formula & case & method & remark & final-state (screening) part of the Zn 2p3/2 shift (relative to the substrate's own line) [eV] \\
\hline
hydroxylated (0001) slab of wurtzite ZnO (bridging OH: 5.6 nm⁻²) & surface Zn atom (bonded to 4 O; 1.2 Å below the adsorbate-free surface's top heavy atom) beside intact adsorbed H2S, coverage 0.92 per nm² & r2SCAN ΔSCF on r2SCAN+rVV10 geometries & its lab check passed, but had no case like this; the slab has an unscreened polarization field; at best metastable, as a reacted form is lower; a bond of the surface opens & 0.23 \\